DFT results

HfO2, polar orthorhombic phase (Pca21), (101) film, 0% biaxial strain, single domain, axis 1 = long axis, axis 3 ∥ P (fluorite reference) by r²SCAN (remark: not checked against measurements) => piezoelectric modulus e33 -1.27 C/m2, piezoelectric modulus e31 -1.81 C/m2, piezoelectric modulus e32 -1.45 C/m2, piezoelectric modulus e15 -0.29 C/m2, piezoelectric modulus e24 0.63 C/m2
Si(100)-(2×1):H with one H bonded to each Si of every dimer, band of the antisymmetric C-H stretch of CH3 bonded to Si (6 modes per cell) at the reacting site after the step Si-H* + SiMe3(NMe2) → Si-SiMe3* + HNMe2, cell area 1.2 nm² by GGA-PBEsol (remark: the product may have lower forms) => mean bond distance of the stretching bonds 1.103 Å